First-principles data

DFT (LDA) predicts that trigonal Co3AgAl4 (P3m1) has a total magnetic moment per atom of 0.4 μB/atom.
In the lab, unstrained LaFeO3 (orthorhombic perovskite, Pnma) shows a saturation moment per atom of 0.0088 μB (single crystal, in a saturating field, weak ferromagnetic moment of canted antiferromagnet, bulk). DFT-HSE06 predicts that rhombohedral LaFeO3 (R-3c) (-2% [11-20] uniaxial strain) has a total magnetic moment per atom of 1.0 μB/atom.
DFT-PBEsol predicts that tetragonal HfCr4In3 (P4/mmm) has a total magnetic moment per atom of 1.3 μB/atom.
DFT-HSE06 predicts that trigonal Mn3Fe2Ni (P3m1) has a total magnetic moment per atom of 3.2 μB/atom.
DFT-HSE06 gives trigonal CoSb2O6 (P-31m) a total magnetic moment per atom of 0.3 μB/atom.
SOGGA gives Sr2MnNbO6 (I4/m) (remark: doubtful: it relaxed to a cell whose proportions differ from the given one's by over 8%) a total magnetic moment per atom of 0.2 μB/atom.
TM gives Co2Cu7Sn3 (P3m1) a total magnetic moment per atom of 0.1 μB/atom.
DFT-PBEsol gives Fe2B3 (Cmcm) a total magnetic moment per atom of 0.4 μB/atom.
DFT-PBEsol gives orthorhombic FeCoMn2 (Pmmm) (keeping the FeCoPt2 lattice) (remark: doubtful) a total magnetic moment per atom of 2.6 μB/atom.
optB86b-vdW+SOC gives monoclinic MnBPb (P21/m) (ferromagnetic alignment) a total magnetic moment per atom of 0.7 μB/atom.
DFT-r2SCAN predicts that tetragonal La2MnIr4As3 (P-4m2) (remark: not the ground state) has a total magnetic moment per atom of 0.4 μB/atom.
DFT-r2SCAN predicts that γ′-TiCo3 (remark: doubtful) has a total magnetic moment per atom of 0.7 μB/atom.